Calculated properties

[r2SCAN meta-GGA] a-In-Ga-O (cation ratio In:Ga = 1:1), Ga atom (bonded to 5 O; 3.71 Å from the defect) at an O vacancy (charge +2; the missing O was bonded to 1 In and 2 Ga; nearest metals Ga at 1.9 Å, Ga at 2.1 Å, In at 2.4 Å, In at 3.4 Å and In at 3.6 Å) (remark: such values missed their lab check; a learned potential made the glass): ⁷¹Ga quadrupolar coupling constant C_Q = -16.3 MHz, electric field gradient asymmetry parameter = 0.53
[r²SCAN+rVV10 on r²SCAN geometries] Ir interstitial in amorphous SiOCN with an H content of 11%, mean over cells' lowest sites (remark: not checked against measurements; the glass is a bond-switching model; charge or spin leaves the guest in some cells; inside a band): (+3/+2) charge transition level above the VBM = -0.65 eV
[ωB97M-V/SMD//B3LYP-D4] acid hydrolysis of the Si–H bond in Si(OH)3-H by aqueous H3O⁺, 3 further explicit waters, etchant at 1 mol/L, associative path (remark: this method missed its lab check; probably too high, as the hydronium must stay beside the bond): reactant complex (RC) electronic energy relative to infinitely separated reactants = -39.6 kJ/mol, TS1 electronic energy relative to infinitely separated reactants (Si-O bond forming, H transferring) = 7.0 kJ/mol, first-intermediate (adduct) electronic energy relative to the free reactants = -8.3 kJ/mol, electronic energy of the second intermediate (adduct) relative to the isolated reactants = 2.7 kJ/mol, electronic energy of the third transition state relative to the separated reactants (Si-H breaks and 2 H transfers) = 63.3 kJ/mol
[r2SCAN meta-GGA] Al3Ni2 (space group P-3m1), free-standing wire, 0.85 nm across and running along [2-1-10],, 17 atoms per repeat, as Al10Ni7, 300 K, current along the wire, by projection on atomic spheres: fraction of the ballistic conductance carried by undercoordinated atoms = 83.0 %
[optB88-vdW//rev-vdW-DF2] reaction CH3F* → CH3* + F* on Al-terminated D023-ZrAl3(110) (remark: not checked against measurements): energy change of the surface reaction, each species adsorbed on its own = -2.51 eV
[DLPNO-CCSD(T)/CBS//B3LYP-D4 plus ωB97M-V/SMD solvation] Si-H bond oxidation of SiH3-H by H2O2/HF in water, 3 further explicit waters, etchant at 1 mol/L, its parts already together, one-step oxidation (remark: this method missed its lab check; the change with temperature is unreliable): log10 k (Eyring, per bond, k in s⁻¹, 80 °C, 1 M preassociated etchant) = -9.3
[collision theory for hard spheres 5 Å across] vapor-phase ligand metathesis of AlH(C2H5)2 with BH3 giving AlH2(C2H5) and BH2CH2CH3 (remark: not checked against measurements; no saddle was found, and the real rate may be far lower; the pair may be trapped as a complex): log10 rate constant (upper bound, cm3 molecule-1 s-1, 100 °C, high-P limit) = -9.2, log10 rate constant (upper bound, cm3 molecule-1 s-1, 200 °C, high-P limit) = -9.1, log10 rate constant (upper bound, cm3 molecule-1 s-1, 300 °C, high-P limit) = -9.1, log10 rate constant (upper bound, cm3 molecule-1 s-1, 400 °C, high-P limit) = -9.1
[r2SCAN meta-GGA] diamond cubic Si (space group Fd-3m), As on Si's site next to Pt on Si's site, net spin 1 μB at charge 0 and 2 μB at charge -1 (remark: the spin is unsure; one charge would lose its carrier to a band; from an extrapolated curve; such barriers missed their lab check, and real ones can be far lower): classical hole-capture energy barrier from the crossing of the configuration-coordinate curves, initial charge -1 = 2.31 eV